[DD-PBE0 on HSE06 geometries] zinc-blende InP (F-43m), P on In's site next to Si on In's site, charge +2, spin 1/2, about Cs symmetry, nucleus: In with 4 P at 2.54 to 2.62 Å, 2.62 Å from the atom with the most spin, mean of 2 alike: net spin on the atom (in its Voronoi cell) = 0.005 electrons
[LAK on r2SCAN geometries] amorphous In-Zn oxide (In:Zn = 1:1), Zn atom (bonded to 4 O; 3.69 Å from the defect) at an O vacancy (charge +2; the missing O was bonded to 1 In and 2 Zn; nearest metals Zn at 2.1 Å, Zn at 2.1 Å, In at 2.5 Å, In at 3.4 Å and Zn at 3.5 Å) (remark: such values missed their lab check; a learned potential made the glass): quadrupole coupling C_Q of ⁶⁷Zn = 24.9 MHz
[ωB97X-D3(BJ)] metathesis reaction SiBr4 + TiCl4 → SiBr3Cl + TiBrCl3 in the gas phase: Si-Cl distance (new bond in the first product) = 2.02 Å, Si-Cl Mayer bond order (new bond in the first product) = 1.26, Hirshfeld charge on the Si in the first product = 0.28 e, Ti-Br distance (new bond in the second product) = 2.30 Å, Ti-Br Mayer bond order (new bond in the second product) = 1.21, Hirshfeld charge on the Ti in the second product = 0.39 e
[r2SCAN ΔSCF] gallium zinc oxide (amorphous, 1 Ga per 1 Zn), Ga atom (with a share of the trapped electrons; neighbours O at 1.87, 1.90 and 1.99 Å; nearest metal Ga at 2.46 Å; 4.18 Å from the defect) at interstitial H (charge -1; as a hydroxyl; nearest metals Zn at 2.4 Å, Zn at 2.5 Å, Ga at 2.6 Å, Ga at 2.8 Å and Zn at 3.0 Å) (remark: not checked against measurements; a learned potential made the glass; metals trap two of the electrons; includes a lasting rearrangement of the glass; without the cell's charged background, about 0.2 eV higher per unit of positive charge): core-level Ga 2p binding-energy shift (relative to its element's mean in the defect-free film) = -0.58 eV
[HSE06-D3(BJ)//r2SCAN+rVV10] H/Ge(110) surface, H-covered everywhere but the reaction site, reaction I* + H* → HI(g) (recombinative desorption) at two top atoms that face each other across a trough (Ge-I and Ge-H), 1.36 nm² cell (remark: r2SCAN+rVV10 missed its lab check on barriers; no saddle was found): activation barrier = 2.85 eV
[PBEsol on rescaled r2SCAN geometries] Ni3Si (Pm-3m), interstitial Ar, most stable site, Ar taken from Ar gas (remark: not checked against measurements; the lowest interstitial has a host atom off its site, which may take a high barrier to reach; in the undisturbed crystal it would dissolve less, bind to vacancies more strongly and perhaps move faster; the small cell strains the interstitial, raising its energy): solution energy (without zero-point energy) = 11.59 eV, solution energy (with zero-point energy from r2SCAN) = 11.63 eV
[ωB97M-V//ωB97X-D3(BJ)] gas-phase dissociative electron attachment e⁻ + P(OH)(OiPr)2 → P(OiPr)2⁻ + OH (remark: not checked against measurements): thermochemical threshold energy at 0 K = 3.86 eV
[PBEsol] 3-atom Pt cluster on hydroxylated monoclinic HfO2(-111), with 2.3 terminal OH and 2.3 bridging OH per nm², lowest form found, unreacted with the surface (remark: the same calculation in r2SCAN+rVV10 missed its lab check): binding energy per atom against isolated adatoms (positive if bound) = 0.13 eV, energy per atom relative to the bulk metal = 2.13 eV
[HSE06] beta-gallium(III) oxide (#12), Sn_Ga-V_Ga pair, charge -1, spin 1/2, on the Ga site with 4 O at a mean 1.84 Å and the Ga site with 4 O at a mean 1.84 Å, about Cs symmetry, nucleus: Ga with 6 O at 1.93 to 2.11 Å, 1.99 Å from the atom with the most spin, mean of 2 alike (remark: this charge is never the stable one; the isotropic part lacks core polarization): principal ⁶⁹Ga hyperfine value (smallest in size) = -82.8 MHz, principal ⁶⁹Ga hyperfine value (middle in size) = -83.2 MHz, principal ⁶⁹Ga hyperfine value (largest in size) = -85.2 MHz
[rev-vdW-DF2//r2SCAN+rVV10] −3.0% in-plane-strained GaN(0001) surface covered with H apart from the reacting site, reaction NH3(g) + CH3* → NH2* + CH4(g) (exchange with a surface group; the molecule's H atom bonds to the surface group's C atom, and the rest of the molecule stays on the surface) at a surface Ga atom, H on three top atoms in four, a neighbouring Ga bears H, 0.99 nm² cell (remark: not checked against measurements): adsorption energy before reaction (negative if bound) = -1.74 eV, reaction energy (from the separated reactants to the separated products) = -0.82 eV, reaction energy (from the separated reactants to the adsorbed products, before desorption) = -0.50 eV
[DD-PBE0 on HSE06 geometries] argutite (germania), Ni_Ge, charge -1, spin 1/2, about D2h symmetry, nucleus: Ge with 6 O at 1.85 to 1.92 Å, 2.84 Å from the atom with the most spin, mean of 2 alike (remark: the isotropic part lacks core polarization): isotropic ⁷³Ge hyperfine coupling a = -0.51 MHz, axial ⁷³Ge hyperfine coupling b (A∥ = a + 2b) = -0.13 MHz
[rev-vdW-DF2] WOF4* on Si-terminated tetragonal WSi2(112) with F* preadsorbed at 14.5 nm⁻², 1.24 nm² cell (remark: the surface itself rearranges; the layer has a lower arrangement that the search missed; may include a further rebuilding of the surface): longest W-F bond length within the adsorbate = 1.89 Å, W-O bond length within the adsorbate = 1.69 Å
[r2SCAN] W substituting for Co at the coincidence interface of Si-terminated CoSi2(111) with N-terminated WC-type TaN(0001), one solute atom per 0.86 nm², matched at 7:12 surface cells, rotated by 10.9°, TaN strained by -2.2% and -2.2% (remark: not checked against measurements; an idealized interface, with no sites tried inside the TaN; a lower structure may exist; the clean interface may be only metastable; the conductor would break within itself first; the fracture surfaces are metastable): free-surface segregation energy from its most stable form, off the lattice sites beside an empty Co site, in bulk CoSi2 (negative if bound) (solute on the TaN fracture surface) = -2.16 eV
[r2SCAN+rVV10] a 4-atom Nb cluster on bare β-Si3N4(0001), lowest form found, unreacted with the surface (remark: this method missed its lab check; an atom lies within the surface; the surface is metastable, as it has a lower form): energy per atom relative to the bulk metal = 0.12 eV, binding energy per atom against free atoms (positive if bound) = 6.64 eV, energy to split into adsorbed clusters of 2 and 2 atoms = 0.12 eV
[r2SCAN molecular dynamics] silicon dioxide, lattice Si atom given an initial recoil energy, α-quartz structure, bonded to 4 O, 180-atom cell at 0 K, kicked along [0.27 -1 0.73 -0.64], 49° from pointing at a bonded neighbour, on a line that passes 1.2 Å from the O atom 3.3 Å ahead, one trajectory after a recoil of 56.3 eV: number of vacant O sites left = 0.00, number of vacant Si sites left = 1, number of atoms left out of place (interstitial, shifted or on another element's site) = 6, number of atoms that took a like atom's site = 0.00, final distance of the struck atom from its site = 5.9 Å
[PBEsol ΔSCF on r2SCAN geometries] 4H-silicon carbide (#186), Ca_Si, 4H polytype, charge -2, on the Si site with 4 C at 1.88 to 1.89 Å, atom: Si with 4 C at 1.79 to 1.93 Å, 3.1 Å from the defect (remark: such values missed their lab check; the frozen core may make Si's shifts 10 to 20% too large): core-level Si 2p binding-energy shift (relative to the same site in the perfect crystal) = -0.99 eV, core-level Si 2p binding-energy shift (relative to the mean over Si's sites in the perfect crystal) = -0.97 eV
[HSE06] tetragonal SrTiO3 (I4/mcm), Mo on Ti's site, charge 0, spin 1, about C4h symmetry, nucleus: O with 2 Ti at 1.92 to 1.98 Å and 3 Sr at 2.75 to 2.77 Å, 4.37 Å from the atom with the most spin, mean of 8 alike (remark: some of the distortion may be the host's own): isotropic ¹⁷O hyperfine coupling a = -0.17 MHz, axial ¹⁷O hyperfine coupling b (A∥ = a + 2b) = -0.20 MHz, quadrupole coupling eQVzz/h of ¹⁷O = -1.13 MHz, field-gradient asymmetry η = 0.11, net spin on the atom (in its Voronoi cell) = 0.003 electrons
[PBEsol] diffusion of the pair of substitutional Ti and a vacancy on Ni sites along the Σ7 (321)[-111] symmetric tilt grain boundary in CsCl-type NiAl (remark: not checked against measurements): migration barrier (along [-111]) = 2.57 eV, migration barrier (along [1-45]) = 2.93 eV, migration barrier in the easiest direction minus the bulk's = -0.17 eV, migration barrier in the easiest direction minus the bulk's, plus the segregation energy = -1.28 eV
[r2SCAN ΔSCF on r2SCAN+rVV10 geometries] hydroxylated α-Al2O3(0001), with 15.3 bridging OH per nm², Ti atom (in ClTi; bonded to Cl, and to 3 O of the surface) of the adsorbed product of the step O-H* + (O)2TiCl2* → (O)3TiCl* + HCl (earlier: TiCl4 binds at O-H and loses Cl as HCl, then the grafted group loses Cl as HCl to another O-H), coverage 0.73 per nm² (remark: its lab check passed, but had no case like this; its calibration, in a metal, may not carry over; the product may have lower forms; less sure, as electrons probably drifted into a level that the hole pulls down; less sure for a transition metal in a compound): core-level Ti 2p3/2 binding energy (from the vacuum level of the adsorbate-free surface, calibrated to one measured line) = 461.24 eV
[harmonic transition-state theory on r2SCAN+rVV10//rev-vdW-DF2] the reaction CCHCCC* → CCHCC* + C* on Al/Ru-terminated RuAl(110) (remark: the same calculation in rev-vdW-DF2 missed its lab check on barriers; the slab's lower magnetic state isn't used): log10 of the forward rate constant in s⁻¹ (200 °C) = 2.3, log10 of the forward rate constant in s⁻¹ (300 °C) = 4.1, log10 of the forward rate constant in s⁻¹ (400 °C) = 5.5, log10 of the backward rate constant in s⁻¹ (300 °C, per site at unit coverages) = -1.3
[transition-state theory with Eckart tunneling on ωB97M-V//ωB97X-D3(BJ)] the gas-phase protolysis Ga(CH3)3 + HN(CH3)2 → Ga(N(CH3)2)(CH3)2 + CH4 (remark: this method missed its lab check on rates): log10 of the reaction probability per collision (100 °C, high-pressure limit) = -12.9, log10 of the reaction probability per collision (200 °C, high-pressure limit) = -11.5, log10 of the reaction probability per collision (300 °C, high-pressure limit) = -10.4, log10 of the reaction probability per collision (400 °C, high-pressure limit) = -9.6
[RPBE] LuAlSi (#63) (remark: not checked against measurements): ballistic conductance per area (across the (001) plane) = 0.363 ×10¹⁵ S/m², ballistic conductance per area (across the (100) plane) = 0.527 ×10¹⁵ S/m², ballistic conductance per area (across the (010) plane) = 0.290 ×10¹⁵ S/m², ballistic conductance per area (across the (110) plane) = 0.500 ×10¹⁵ S/m², ballistic conductance per area (across the (101) plane) = 0.468 ×10¹⁵ S/m², ballistic conductance per area (across the (011) plane) = 0.358 ×10¹⁵ S/m²
[PBEsol ΔSCF on r2SCAN+rVV10 geometries] hydroxylated hexagonal La2O3(0001), with 10.0 OH per nm², C atom (in C6H16N2Zr; bonded to 3 H and N; one of 2 alike) of the adsorbed product of the step O-H* + O-Zr(NEtMe)3* → (O)2Zr(NEtMe)2* + HNEtMe (earlier: Zr(NEtMe)4 binds at O-H and loses NEtMe as HNEtMe), coverage 0.83 per nm² (remark: not checked against measurements; one of several forms of this termination; the surface is metastable, as it has a lower form; the product may have lower forms; a little less sure, as it converged slowly): core-level C 1s binding-energy shift (relative to C bonded to 3 H and N in gaseous Zr(NEtMe)4, a mean over 4 such atoms) = -1.78 eV
[PBEsol on HSE06 geometries] monoclinic zirconium dioxide (#14), Sc_Zr-V_O pair, charge 0, spin 1/2, on the O site with 3 Zr at a mean 2.09 Å, about C1 symmetry, nucleus: Sc with 6 O at 2.06 to 2.22 Å, part of the defect, 4.16 Å from the atom with the most spin (remark: not checked against measurements): quadrupole coupling eQVzz/h of ⁴⁵Sc = -28.0 MHz